bimolecular gas-phase abstraction step OH + SiCl(CH3)3 → H2O + SiCl(CH2)(CH3)2
functional: ωB97X-D3(BJ)
newly formed O–H bond distance in product 2: 0.96 Å
Mayer bond order between the newly bonded O and H atoms in the second product: 1.00
O Hirshfeld charge (product 2): -0.33 e

clean NiAl(110) surface, N atom (bonded to 2 C and Hf, and to Al of the surface) of intact adsorbed HfCp(NMe2)3, coverage 1.08 per nm²
functional: r2SCAN ΔSCF on r2SCAN+rVV10 geometries
remark: not checked against measurements; the hole is probably overscreened in this small cell
core-level N 1s binding-energy shift (relative to N bonded to 2 C and Hf in gaseous HfCp(NMe2)3, a mean over 3 such atoms, after adding the adsorbate-free surface's work function): 0.78 eV
final-state (screening) part of the N 1s shift (relative to N bonded to 2 C and Hf in gaseous HfCp(NMe2)3, a mean over 3 such atoms, after adding the adsorbate-free surface's work function): -1.70 eV